Simulation summary

- NaMgAs in P4/nmm, #129: HSE06 calculated min. direct gap 1.78 eV
- LaRuSi3 in I4mm, #107: r2SCAN volume 18.1 Å^3/atom
- CePd2GaSi in P4/nmm, (111) surface: r2SCAN surface energy γ 1.35 J/m²
- Pb7SiTe8 in Fm-3m: r2SCAN+rVV10 density ρ 7.86 g/cm^3, signed distance to the hull of all other phases (positive above) 75 meV atom⁻¹, cohesive energy 3.27 eV atom⁻¹